Formula	Symmetry	Case	Functional	Remark	E_f [eV]
TaSi2C3	Cm	neutral Si vacancy (site 2 of 4), 36-atom cell, from the pure elements	r²SCAN	-	2.58
HfGe4SiN8	R3m	neutral Ge vacancy (6-fold site), 28-atom cell, from the pure elements	HSE	doubtful: it includes the strain energy of another functional's geometry	7.62